Crystal & Space group & Case & Functional & Remark & Calculated largest spacing between adjacent energy levels near the Fermi level [eV] & Calculated energy gap between occupied and unoccupied states [eV] & expt. \\
\hline
tetragonal ZrSiO4 (zirconium(IV) silicate) & #141 & neutral Si-on-Zr antisite defect (SiZr), supercell of 36 atoms & HSE06@PBE & - & 5.567 & 5.567 & undoped ZrSiO4 (body-centred tetragonal, I41/amd): band gap = 6.5 eV (approximate experimental value) \\
triclinic SiO2 (silicon(IV) oxide) & #1 & neutral O vacancy (VO) (site 3 of 8), supercell of 24 atoms & PBEsol & - & 5.010 & 5.010 & undoped SiO2 (phase not stated): band gap = 9.0 eV (300 K) \\
WS2 & P63/mmc & - & HSE06 & doubtful: the step to a band edge, which was taken from another method's bands, may not hold here & 1.477 & 1.477 & band gap = 1.4 eV (2H, bulk, indirect) \\
rhombohedral CdInAlO4 & #160 & neutral O vacancy (VO) (site 3 of 4), supercell of 28 atoms & AM05 & - & 0.422 & 0.000 & - \\